With DFT-PBEsol, we obtain for a sheet of Hf$_3$VSe$_8$ (biaxial strain ε$_∥$ = +0.8%) (remark: doubtful) a mean nearest-neighbour distance of 2.576 Å, a geometric thickness (center to center of the outermost atoms) of 3.232 Å, a minimum first-shell coordination distance d$_{min}$ of V of 2.528 Å and a d$_{max}$ from V to its first coordination shell of 2.528 Å.